DFT results

compound; symmetry; theory; remark; result
NiO5Sn2; P21/m; r2SCAN+U+rVV10; -; "largest atomic moment 1.66 μB; magnetisation 0.00 T; lead of parallel spins over the best other order -2 meV per magnetic atom"
Co2IrMn; P4/nmm; r2SCAN meta-GGA; -; "largest atomic moment 3.54 μB; magnetisation 1.40 T; size of the spin polarisation at Fermi level 29 %; lead of parallel spins over the best other order -50 meV per magnetic atom"
BaMn2N2; P3; r2SCAN meta-GGA; -; "largest atomic moment 2.98 μB; magnetisation 0.09 T; lead of parallel spins over the best other order -267 meV per magnetic atom"
Cs5Ni2Fe3O10; I-42d; r2SCAN+U; -; "largest atomic moment 3.64 μB; magnetisation 0.00 T; lead of parallel spins over the best other order -363 meV per magnetic atom"
Fe3Li2O5; Cmcm; r2SCAN+U; -; "largest atomic moment 3.94 μB; magnetisation 0.00 T; lead of parallel spins over the best other order -135 meV per magnetic atom"
Ca2MgMn2P2O2; I4/mmm; r2SCAN meta-GGA; -; "largest atomic moment 3.64 μB; magnetisation 0.00 T; lead of parallel spins over the best other order -559 meV per magnetic atom"
Gd4O5; C2/m; r2SCAN meta-GGA; the magnetic order is undecided; "largest atomic moment 6.87 μB; magnetisation 0.00 T; lead of parallel spins over the best other order -20 meV per magnetic atom"
Rh3B7O13Br; F-43c; r2SCAN meta-GGA; -; "largest atomic moment 0.58 μB; magnetisation 0.00 T; lead of parallel spins over the best other order -194 meV per magnetic atom"
V11Mn8Al5; P4/nmm; r2SCAN meta-GGA; -; "largest atomic moment 3.11 μB; magnetisation 0.43 T; size of the spin polarisation at Fermi level 30 %"
AlMn2Si3Sn3; Cmmm; r2SCAN meta-GGA; -; "largest atomic moment 0.41 μB; magnetisation 0.02 T; size of the spin polarisation at Fermi level 37 %"
Mo3O8; C2/m; r2SCAN+U; -; "largest atomic moment 1.03 μB; magnetisation 0.00 T; lead of parallel spins over the best other order -23 meV per magnetic atom"
HfCo2Bi; P3; r2SCAN+rVV10; the magnetic order is undecided; "largest atomic moment 1.95 μB; magnetisation 0.32 T; size of the spin polarisation at Fermi level 61 %; lead of parallel spins over the best other order 0.0 meV per magnetic atom"
FePdGe2; P21/m; r2SCAN meta-GGA; -; "largest atomic moment 1.94 μB; magnetisation 0.00 T; size of the spin polarisation at Fermi level 0.00 %; lead of parallel spins over the best other order -81.2 meV per magnetic atom"
AgBa2O8P2; C2/m; r2SCAN meta-GGA; -; "largest atomic moment 0.44 μB; magnetisation 0.00 T; lead of parallel spins over the best other order -41 meV per magnetic atom"
Co7Ge; Cmcm; r2SCAN meta-GGA; -; "largest atomic moment 1.96 μB; magnetisation 1.64 T; size of the spin polarisation at Fermi level 65 %; lead of parallel spins over the best other order 138.7 meV per magnetic atom"
Ni2O2·H2O; P-1; r2SCAN+U+rVV10; -; "largest atomic moment 1.65 μB; magnetisation 0.00 T; lead of parallel spins over the best other order -100 meV per magnetic atom"
Ga2O4SnV; P2/c; r2SCAN+U+rVV10; the magnetic order is undecided; "largest atomic moment 1.50 μB; magnetisation 0.00 T; size of the spin polarisation at Fermi level 0.00 %; lead of parallel spins over the best other order -7 meV per magnetic atom"
AlFeSb; P3m1; r2SCAN+rVV10; the magnetic order is undecided; "largest atomic moment 2.70 μB; magnetisation 0.47 T; size of the spin polarisation at Fermi level 6 %; lead of parallel spins over the best other order 0.0 meV per magnetic atom"
FeTa2Te6; C2/m; r2SCAN+rVV10; -; "largest atomic moment 2.08 μB; magnetisation 0.00 T; size of the spin polarisation at Fermi level 0.00 %; lead of parallel spins over the best other order -14.3 meV per magnetic atom"
AlB2MnPd4; P-3m1; r2SCAN meta-GGA; -; "largest atomic moment 4.22 μB; magnetisation 0.00 T; size of the spin polarisation at Fermi level 0.00 %; lead of parallel spins over the best other order -95 meV per magnetic atom"
MgMnScO4; P4122; r2SCAN+U; -; "largest atomic moment 3.35 μB; magnetisation 0.00 T; lead of parallel spins over the best other order -5 meV per magnetic atom"
Ni2WO6; Pbcn; r2SCAN+U; the magnetic order is undecided; "largest atomic moment 1.64 μB; magnetisation 0.50 T; size of the spin polarisation at Fermi level 100 %; lead of parallel spins over the best other order 1 meV per magnetic atom"
Cu15CoFe2Sc18O39; P-62m; r2SCAN+U; the magnetic order is undecided; "largest atomic moment 3.79 μB; magnetisation 0.02 T"
SnTi2Zn3; P63/mmc; r2SCAN meta-GGA; -; "largest atomic moment 0.92 μB; magnetisation 0.00 T; size of the spin polarisation at Fermi level 0.00 %; lead of parallel spins over the best other order -14 meV per magnetic atom"
Fe2MgN3Sc; Cm; r2SCAN meta-GGA; -; "largest atomic moment 2.92 μB; magnetisation 0.00 T; lead of parallel spins over the best other order -215.2 meV per magnetic atom"
In3N5Ti2; P-3; r2SCAN meta-GGA; the magnetic order is undecided; "largest atomic moment 0.19 μB; magnetisation 0.01 T; size of the spin polarisation at Fermi level 11 %; lead of parallel spins over the best other order 0.0 meV per magnetic atom"
CoCr2CuTe6; P-4m2; r2SCAN+rVV10; the magnetic order is undecided; "largest atomic moment 3.05 μB; magnetisation 0.26 T; size of the spin polarisation at Fermi level 11 %; lead of parallel spins over the best other order 0.0 meV per magnetic atom"
HfMo2O6; P21; r2SCAN meta-GGA; -; "largest atomic moment 0.51 μB; magnetisation 0.00 T; size of the spin polarisation at Fermi level 16 %; lead of parallel spins over the best other order -35 meV per magnetic atom"
Ni2O5Ra2; R32; r2SCAN+U; -; "largest atomic moment 1.81 μB; magnetisation 0.00 T; lead of parallel spins over the best other order -94.4 meV per magnetic atom"
C2CuFeO6; P21/c; r2SCAN+U+rVV10; -; "largest atomic moment 3.53 μB; magnetisation 0.00 T; lead of parallel spins over the best other order -1 meV per magnetic atom"
MgMo2O4; Fd-3m; r2SCAN+U; -; "largest atomic moment 1.75 μB; magnetisation 0.00 T; lead of parallel spins over the best other order -217 meV per magnetic atom"
AsO4V; P21/c; r2SCAN+U; the magnetic order is undecided; "largest atomic moment 1.49 μB; magnetisation 0.31 T; lead of parallel spins over the best other order 0.0 meV per magnetic atom"